Calculated properties

| Formula | Space group | Theory | Result |
|---|---|---|---|
| Zn<sub>2</sub>Sn<sub>3</sub>O<sub>8</sub> | P6<sub>3</sub>mc | r²SCAN | highest lattice vibrational frequency 671 cm-1; ⟨ω<sub>ph</sub>⟩ 355 cm-1; Debye characteristic temperature from the first moment of the phonon spectrum 681 K; largest phonon band gap 18 cm-1; zero-point vibrational energy 66.0 meV/atom; specific heat capacity at constant volume c<sub>V</sub> (T = 298 K) 0.404 J/g·K |
| SrCaSb | I4/mmm | r²SCAN | temperature derivative of the valence band maximum energy at room temperature without thermal expansion 0.18 meV/K; VBM ZPR (fixed lattice) 31 meV; fixed-lattice ΔE<sub>VBM</sub>(300 K) 70 meV |